WC run on (10-10) hexagonal Sc3Ru3Ge2Si surface [P-62m, no. 189], 12.0-Å-thick slab finished: work function Φ = 3.69 eV